Within DFT (r2SCAN), hexagonal Fe₃Ge is found to have a mass per unit volume of 8.13 g/cm^3, a decomposition energy (negative if stable) of 37 meV/atom, an E_coh per atom of 4.51 eV/atom and a DOS at the Fermi level of 0.53 per eV per atom.

Ba₄CdPb₆ (space group No. 187) was studied in r²SCAN+rVV10, where its mass per unit volume equals 7.57 g/cm^3, its decomposition energy (negative if stable) equals 57 meV/atom, its E_coh per atom equals 3.22 eV/atom and its DOS at the Fermi level equals 0.45 per eV per atom.

TlBa₂TaO₆ (space group No. 12) was studied in DFT (r2SCAN), where its mass per unit volume equals 8.40 g/cm^3, its decomposition energy (negative if stable) equals -38 meV/atom and its E_coh per atom equals 5.79 eV/atom.

Sr₃P₁₄ (space group No. 14) was studied in r²SCAN+rVV10, where its mass per unit volume equals 2.95 g/cm^3, its decomposition energy (negative if stable) equals 11 meV/atom and its E_coh per atom equals 3.83 eV/atom.